an extra Cl atom in amorphous W4N (in one cell, at the highest saddle of the easiest endless path, with nearby atoms W 2.25, W 2.28, W 2.40, W 2.47 Å away) was studied in r2SCAN (remark: a learned potential made the glass; no mode is imaginary here, as the unstable one also moves the host), where its wavenumber of the lowest of three localised chlorine modes in a rigid host equals 117 cm^-1, its frequency of the second-lowest of the three chlorine vibrational modes with the host held fixed equals 298 cm^-1 and its vibrational frequency ν_max of Cl (highest of 3 modes, fixed host) equals 480 cm^-1. Within rev-vdW-DF2, the transition state for diffusion of Cl into the Si-terminated C54-TiSi2(111) surface (axes a < b < c, 1.5 Cl atoms/nm², between its most stable site on the surface and that 2.15 to 4.3 Å deep) (remark: the clean surface is partly reconstructed; the saddle leads to a state with a displaced host atom) is found to have a wavenumber ν̃ of the lower of two localised Cl modes across the path in a static lattice of 189 cm^-1 and a higher of the two Cl vibrational frequencies perpendicular to the path (host atoms fixed) of 270 cm^-1.